DFT results

formula	symmetry	theory	result
Sr2InN	Cmcm	r2SCAN meta-GGA	width of the hyperbolic range of photon energy 1.20 eV; chroma C* 10; lightness L* 67; redness a* 7; yellowness b* -7; least plasma energy over polarisations 0.80 eV
Zr<sub>2</sub>InC MAX phase	-	r²SCAN+rVV10	width of the hyperbolic range of photon energy 0.00 eV; chroma C* 4; lightness L* 76; redness a* -3; yellowness b* 3; least plasma energy over polarisations 1.81 eV
zirconium nickel phosphide ZrNiP	P6<sub>3</sub>/mmc	r2SCAN meta-GGA	width of the hyperbolic range of photon energy 0.00 eV; chroma C* 3; lightness L* 71; redness a* 0.00; yellowness b* 3; least plasma energy over polarisations 3.93 eV
BaCuSn2	Cmcm	r²SCAN+rVV10	width of the hyperbolic range of photon energy 0.00 eV; chroma C* 4; lightness L* 75; redness a* 0.00; yellowness b* 4; least plasma energy over polarisations 2.68 eV
thallium yttrium telluride TlY<sub>2</sub>Te<sub>6</sub>	I4/mmm	r2SCAN meta-GGA	width of the hyperbolic range of photon energy 1.73 eV; chroma C* 22; lightness L* 66; redness a* 22; yellowness b* 1; least plasma energy over polarisations 0.24 eV
orthorhombic palladium diselenide	-	r²SCAN+rVV10	width of the hyperbolic range of photon energy 0.00 eV; chroma C* 4; lightness L* 71; redness a* 3; yellowness b* 2; share of sunlight that a flat surface absorbs 57 %
scandium tungsten aluminum carbide Sc<sub>2</sub>WAlC<sub>2</sub>	P6<sub>3</sub>/mmc	r2SCAN meta-GGA	width of the hyperbolic range of photon energy 0.00 eV; chroma C* 5; lightness L* 75; redness a* 3; yellowness b* 4; least plasma energy over polarisations 1.69 eV
SrPtAl	Pnma	r2SCAN meta-GGA	width of the hyperbolic range of photon energy 0.00 eV; chroma C* 4; lightness L* 76; redness a* 1; yellowness b* -3; least plasma energy over polarisations 3.19 eV